{"formula": "H-terminated Si0.5Ge0.5(100)-(2×1) (one H per dimer atom)", "case": "O atom (in ClOS; bonded to S, and to Si of the surface) of reacted SOCl2 (split into ClOS (on Si) and Cl (on Ge)), coverage 0.82 per nm²", "xc": "r²SCAN ΔSCF on r²SCAN+rVV10 geometries", "remark": "its lab check passed, but had no case like this; one random arrangement of the alloy; other products may be lower", "core-level O 1s binding energy (from the vacuum level of the adsorbate-free surface, calibrated to one measured line) [eV]": 536.89}
{"formula": "hydroxylated α-Al2O3 (0001) facet with bridge-bonded OH at a surface concentration of 15.3/nm²", "case": "surface O atom (bonded to Al, and to Si of the adsorbate; 0.5 Å above the adsorbate-free surface's top heavy atom) beside intact adsorbed Si2Cl6, coverage 0.73 per nm²", "xc": "HSE06 ΔSCF on r²SCAN+rVV10 geometries", "remark": "its lab check passed, but had no case like this; partly dissociated, with a bond stretched by over 18%; a bond of the surface opens", "core-level O 1s binding energy (from the vacuum level of the adsorbate-free surface, calibrated to one measured line) [eV]": 534.62, "core-level O 1s binding-energy shift (relative to the substrate's own line) [eV]": 0.46}
{"formula": "pristine Rh(111)", "case": "O atom (bonded to H, and to 3 Rh of the surface) of intact adsorbed OH, coverage 1.01 per nm²", "xc": "r²SCAN ΔSCF on r²SCAN+rVV10 geometries", "core-level O 1s binding energy (from the Fermi level, calibrated to one measured line) [eV]": 531.28}
{"formula": "amorphous InGaZnO4 with 6.9 OH per nm²", "case": "O atom (in ClMoO2; bonded to Mo; accepting an H bond from O; one of 2 alike) of reacted MoO2Cl2 (split into ClMoO2 (on O) and Cl (on Ga)), coverage 0.86 per nm²", "xc": "PBEsol ΔSCF on r²SCAN+rVV10 geometries", "remark": "its lab check passed, but had no case like this; one small patch, and a learned potential made the glass; the surface is metastable, as it has a lower form; other products may be lower", "core-level O 1s binding energy (from the vacuum level of the adsorbate-free surface, calibrated to one measured line) [eV]": 536.03, "core-level O 1s binding-energy shift (relative to the substrate's own line) [eV]": 1.39}